Simulation summary

Crystal; Symmetry; Functional; Refractive index at long wavelengths; Electronic permittivity; Refractive index at 589 nm; Birefringence at long wavelengths; Birefringence at 589 nm; Abbe number
Zn(HSeO3)2; P21/c; r²SCAN shifted to the HSE06 gap; 1.80; 3.25; 1.83; 0.092; 0.101; 42